When magnesium at the gallium position adjacent to zinc at the gallium position in α-GaN (charge -1, spin 1/2, about C1 symmetry, nucleus: Ga with 4 N at 1.92 to 1.95 Å, 1.92 Å from the atom with the most spin, mean of 2 alike) is calculated with r2SCAN on HSE06 geometries (remark: the sign means little, as η is near 1), the ⁶⁹Ga quadrupolar coupling constant C_Q is 3.97 MHz.